Pd4Au3Ag2In3 (Imm2)
functional: r2SCAN
density of states N(E) averaged over approximately E_F ± 0.4 eV: 0.331 states/eV per atom

HfGa2-type TiAl2, (0 0 1) slab, 12.1 Å thick film
functional: PBE
remark: doubtful: it includes the strain energy of another functional's geometry
surface energy γ: 1.68 J m-2